DFT results

crystal & symmetry & system & functional & result \\
\hline
hexagonal Cu3MgNi2 & P6/mmm & Zn substituting for Mg, site fraction 1/6 & hybrid DFT (HSE06) & N(E) within ~0.4 eV of EF 0.313 states/eV per atom \\
tetragonal MoRh8 & I4/mmm & - & rev-vdW-DF2 & N(E) within ~0.4 eV of EF 1.026 states/eV per atom \\
trigonal InMn8Nb3 & P3m1 & Ta substituting for Nb (next to 1 In, 12 Mn and 3 Nb), site fraction 1/9 & DFT-PBEsol & N(E) within ~0.4 eV of EF 1.252 states/eV per atom; spin polarisation in the vicinity of the Fermi level 0.84 %; largest single-site spin moment (m_max) 0.526 Bohr magnetons \\
CdI2-type PdTe2 & - & - & r2SCAN+SOC & N(E) within ~0.4 eV of EF 0.458 states/eV per atom \\
orthorhombic NiPdPtSc & Pmmm & neutral vacant Ni site, periodic cell with 32 atoms & N12 & N(E) within ~0.4 eV of EF 0.885 states/eV per atom; spin polarisation in the vicinity of the Fermi level -1.48 %; cell spin magnetic moment 0.184 Bohr magnetons; largest single-site spin moment (m_max) 0.027 Bohr magnetons \\
HfTi2Ni2Si3 & Pm & - & hybrid DFT (HSE06) & N(E) within ~0.4 eV of EF 0.590 states/eV per atom \\
orthorhombic Ca5HSn3 & Fmmm & Sr substituting for Ca (4-fold site), site fraction 1/20 & hybrid DFT (HSE06) & N(E) within ~0.4 eV of EF 0.398 states/eV per atom \\
rhombohedral C3OSc8 & R-3m & Mo substituting for Sc (next to 3 C), site fraction 1/16 & hybrid DFT (HSE06) & N(E) within ~0.4 eV of EF 0.442 states/eV per atom \\